Computed values

With PBEsol on HSE06 geometries, we obtain for the O_C–Ti_Si pair in 4H-silicon carbide in P6₃mc (4H polytype, charge -1, spin 1/2, on the hexagonal site of C and the quasi-cubic site of Si, about Cs symmetry, nucleus: Si with 3 C at 1.88 to 1.93 Å and 1 Ti at 2.61 Å, 2.61 Å from the atom with the most spin) (remark: the isotropic part lacks core polarization) an isotropic HFCC of ²⁹Si of 46.5 MHz and a ²⁹Si anisotropic hyperfine parameter b (with A∥ = a + 2b) of 3.80 MHz. Calculations on the v_Si–Liᵢ pair in silicon (Si) (charge +1, spin 1, about C3v symmetry, nucleus: Si with 4 Si at 2.35 to 2.39 Å, 6.68 Å from the atom with the most spin, mean of 3 alike) with r2SCAN on HSE06 geometries (remark: the isotropic part lacks core polarization) yield an isotropic HFCC of ²⁹Si of 2.33 MHz and a ²⁹Si anisotropic hyperfine parameter b (with A∥ = a + 2b) of 0.88 MHz.